## HgGeF$_6$ in R$\bar{3}$
PBEsol+D3 results
lowest optical phonon at the zone centre (negative if imaginary): 92.20 cm⁻¹

## Al$_4$In$_2$N$_3$As$_3$ in P3m1
DFT (PBEsol) results
lowest optical phonon at the zone centre (negative if imaginary): 34.72 cm⁻¹

## Al$_2$In$_2$As$_3$Sb in R3m, +2% uniaxial strain along [1-100]
PET-OMat-S (machine-learned potential) results
lowest optical phonon at the zone centre (negative if imaginary): 19.92 cm⁻¹

## InGeSb in P2$_1$3, on the lattice of AuGeSb
HSE06 hybrid DFT results
lowest optical phonon at the zone centre (negative if imaginary): -45.71 cm⁻¹

## InZnZrHf in I4/mmm, at 15 GPa
DFT (PBEsol) results
lowest optical phonon at the zone centre (negative if imaginary): 89.65 cm⁻¹

## SnZrHfS$_6$ in Cm, +2% biaxial strain in the (001) plane, other dimensions held
r²SCAN+D3(BJ) results
lowest optical phonon at the zone centre (negative if imaginary): 50.22 cm⁻¹

## Rb$_4$SeS$_5$ in Cm
PET-MAD-S 1.6 (machine-learned potential) results
lowest optical phonon at the zone centre (negative if imaginary): 47.50 cm⁻¹

## Ni$_5$Mo in Cmmm
MACE-MPA-0 (machine-learned potential) results
lowest optical phonon at the zone centre (negative if imaginary): 139.6 cm⁻¹